Simulation summary

Task: estimate the MACE-MPA-0+D3(BJ) (machine-learned potential) result for Sc4GaN5 (Immm) (remark: without LO-TO splitting).
Answer: highest zone-center phonon frequency 646 cm⁻¹

Q: What does DFT-PBEsol give for CaNi3Sb2 (C2/m) (remark: without LO-TO splitting)?
A: The highest zone-center phonon frequency is 293 cm⁻¹.

Q: What does PET-OMat-S (machine-learned potential) give for V3W2Al (P4/mmm) (remark: without LO-TO splitting)?
A: The highest zone-center phonon frequency is 333 cm⁻¹.

Q: What does DFT-PBEsol give for Sc2MoO6 (P42/mnm) (remark: without LO-TO splitting)?
A: The highest zone-center phonon frequency is 816 cm⁻¹.